RPBE//rev-vdW-DF2 predicts that bromine adatom on iodine-precovered molybdenum (110) (5.3 × 10¹⁴ I atoms/cm²) (1.12 nm² of surface per periodic cell) (remark: the same calculation in rev-vdW-DF2 missed its lab check on clean surfaces; the layer rearranges into a higher form than its reference, and a lower one may exist) has an E_ads (negative if bound) of -2.52 eV and a change in adsorption energy relative to the clean surface (positive = weaker binding) of 0.93 eV.